LiRh3 (Imm2), (101) top surface, current along [11-1], single crystal with fully diffuse surfaces; r²SCAN + a Boltzmann size-effect model (remark: not checked against measurements; its bulk resistivity comes from a calculation that missed its lab check); electrical resistivity as a 5 nm thin film at 295 K 24.5 μΩ·cm; electrical resistivity as a 10 nm thin film at 295 K 20.6 μΩ·cm; electrical resistivity as a 20 nm thin film at 295 K 18.5 μΩ·cm